Compound; Symmetry; System; Method; Remark; E_surf [J/m2]
BaCu2P2; P4/nmm; (100) surface, t_film = 6.3 Å; r2SCAN+D3(BJ); -; 0.99
RbKCdO2; I4mm; (100) surface, t_film = 8.0 Å; MACE-MPA-0 (machine-learned potential); -; 0.30
Co2PtNi4; Imm2; (100) surface, t_film = 5.1 Å; r2SCAN; -; 2.33
CuAl4; R-3m; (11-20) surface, t_film = 11.2 Å; r2SCAN+D3(BJ); -; 1.40
Co5Cu2; R-3m; (11-20) surface, t_film = 4.9 Å; SevenNet-l3i5 (machine-learned potential); -; 2.38
BaLaTe2; R-3m; (10-10) surface, t_film = 6.7 Å; MACE-MPA-0 (machine-learned potential); -; 0.67
Zr2ZnAl; I4/mmm; (100) surface, t_film = 8.6 Å; PET-OMat-S (machine-learned potential); -; 1.43
AgCu3; P4/mmm; (110) surface, t_film = 7.6 Å; HSE03; doubtful: it includes the strain energy of another functional's geometry; 1.12
CaScCu2Ge2; P-3m1; (11-20) surface, t_film = 4.2 Å; LDA; doubtful: it includes the strain energy of another functional's geometry; 1.44
CdZn4S2Se3; R3m; (11-20) surface, 6.0 Å film; mBEEF; doubtful: it includes the strain energy of another functional's geometry; 0.39
LaRuCoB2; I-4m2; (100) surface, t_film = 11.3 Å; HISS+SOC; doubtful: it includes the strain energy of another functional's geometry; 2.43
La3Si2C2; I4/mmm; (100) surface, 9.5 Å film; PET-OMat-S (machine-learned potential); -; 0.96
Y4Ga2O; I4/mmm; (100) surface, 11.2 Å film; BEEF-vdW; doubtful: it includes the strain energy of another functional's geometry; 1.08
CuAl8; I4/mmm; (100) surface, t_film = 8.4 Å; HISS; doubtful: it includes the strain energy of another functional's geometry; 1.08
TaWCo4; P63mc; (10-10) surface, t_film = 4.0 Å; PBEsol; -; 3.23
ordered Cs0.5K0.5ZnAs; P-3m1; (11-20) surface, t_film = 10.5 Å; PBEsol; -; 0.44
Cu6Zn; R-3; (10-11) surface, t_film = 4.2 Å; vdW-DF3-opt2; doubtful: it includes the strain energy of another functional's geometry; 1.90
RhPt3; I4/mmm; (100) surface, t_film = 9.7 Å; WC; doubtful: it includes the strain energy of another functional's geometry; 2.51
MoIr4Cu3Al4; C2; (100) surface, t_film = 8.1 Å; vdW-DF; doubtful: it includes the strain energy of another functional's geometry; 1.94
SrSn2Ge2; P-3m1; (10-11) surface, t_film = 10.6 Å; PET-MAD-S 1.6 (machine-learned potential); -; 0.44
TaPt; Pmma; (100) surface, t_film = 16.1 Å; HSE06; doubtful: it includes the strain energy of another functional's geometry; 2.50
SrCa2Te3; Immm; (001) surface, 20.4 Å film; LDA; -; 0.80
HfSbTe; Immm; (100) surface, t_film = 3.8 Å; HSE06; doubtful: it includes the strain energy of another functional's geometry; 0.84
HfNb2Si2; P4/mbm; (101) surface, t_film = 10.8 Å; r2SCAN; -; 2.72